Simulation summary

scattering in proportion to the density of states in r2SCAN with spin-orbit coupling run on LiTl5Ag4S10 (I-4), temperature: 300 finished: Seebeck coefficient S at 300 K and zero doping for a scattering rate proportional to the density of states = -162 μV K⁻¹